DFT results

crystal	space group	system	method	remark	surface energy γ [J/m^2]
cubic Cs₂TlRuF₆	Fm3̄m	(110) facet, thickness t = 9.8 Å	DFT-r2SCAN	-	0.18
cubic RbKNaSb	F4̄3m	(110) facet, thickness t = 11.5 Å	DFT-r2SCAN	-	0.30
V2GaC	R-3m	(11-20) surface, 8.7 Å film	DFT-r2SCAN	-	2.59
tetragonal SrCa₂Au	P4mm	(110) facet, thickness t = 8.0 Å	HSE12s+SOC	doubtful: it includes the strain energy of another functional's geometry	0.46
rock-salt USb	-	(001) facet, thickness t = 9.1 Å	rMS-RPBEl	doubtful: it includes the strain energy of another functional's geometry	0.64
tetragonal Nb₈Mo	I4/mmm	(100) facet, thickness t = 9.8 Å	DFT-HSE06	doubtful: it includes the strain energy of another functional's geometry	2.46
hexagonal TiCu₃	P6₃/mmc	(0001) facet, thickness t = 8.3 Å	DFT-r2SCAN	-	1.92
rhombohedral TiW₆	R3̄	(112̄0) facet, thickness t = 17.6 Å	MS-PBEl	doubtful: it includes the strain energy of another functional's geometry	3.75
hexagonal Sc₃Pt₃CuGe₂	P6̄2m	(101̄0) facet, thickness t = 17.0 Å	DFT-r2SCAN	-	1.80
rhombohedral MgZrO₃	R3̄	(0001) facet, thickness t = 9.4 Å	DFT-r2SCAN	-	1.30
Zr2Ni4ZnAl	P-3m1	(10-10) surface, 14.1 Å film	MS-B86bl	doubtful: it includes the strain energy of another functional's geometry	2.38
orthorhombic La₃Cu	Imm2	(100) facet, thickness t = 5.4 Å	HISS	doubtful: it includes the strain energy of another functional's geometry	0.87
cubic LaYRhCu	F4̄3m	(110) facet, thickness t = 12.3 Å	r2SCAN+SOC	-	0.93
IrNiO4	I41md	(110) surface, 8.8 Å film	SevenNet-l3i5 (machine-learned potential)	-	0.88
orthorhombic SrMg₂O₃	Immm	(100) facet, thickness t = 5.0 Å	rigid-ion Morse (force field)	-	1.37
tetragonal Ag₄Cu₃	I4/mmm	(001) facet, thickness t = 12.6 Å	PET-MAD-S 1.6 (machine-learned potential)	-	1.04
In5NP3As	R3m	(11-20) surface, 8.1 Å film	WC	doubtful: it includes the strain energy of another functional's geometry	0.53
tetragonal Zn₂SeTe	I4̄2d	(110) facet, thickness t = 14.5 Å	WC	doubtful: it includes the strain energy of another functional's geometry	0.42
ZrF4	P21/c	(001) surface, 11.5 Å film	DFT-PBEsol	-	0.57
rhombohedral Co₂NiCu	R3m	(112̄0) facet, thickness t = 3.7 Å	EAM (force field)	-	2.11
Al2GeSe	I-42d	(110) surface, 6.1 Å film	DFT-r2SCAN	-	0.79
orthorhombic CaAg₂GeF₈	Cmmm	(010) facet, thickness t = 11.4 Å	PET-MAD-S 1.6 (machine-learned potential)	-	0.09
tetragonal RbAuC₂	P4/mmm	(110) facet, thickness t = 15.8 Å	DFT (LDA)	doubtful: it includes the strain energy of another functional's geometry	0.27
tetragonal GdPtSi	I4₁md	(110) facet, thickness t = 7.2 Å	DFT-HSE06	doubtful: it includes the strain energy of another functional's geometry	1.36